{"formula": "NiSi2", "sg": "Fm-3m", "case": "interstitial Nb diffusion", "xc": "RPBE on r²SCAN geometries", "remark": "not checked against measurements; a lower path may be missing", "3D migration barrier [eV]": 4.85, "formation energy of the highest transition state for Nb migration, referenced to bulk Nb [eV]": 4.77}
{"formula": "bare Ir(111) slab", "case": "surface Ir atom (bonded to 9 Ir, and to Ti of the adsorbate; level with the adsorbate-free surface's top heavy atom) beside intact adsorbed TiI4, coverage 0.98 per nm²", "xc": "PBEsol ΔSCF on r²SCAN+rVV10 geometries", "remark": "its lab check passed, but had no case like this; partly dissociated, with a bond stretched by over 18%; at best metastable, as a reacted form is lower", "Ir 4f7/2 core-level binding energy relative to EF (calibrated against one experimental peak) [eV]": 60.52, "Ir 4f7/2 BE shift from the substrate signal [eV]": -0.28}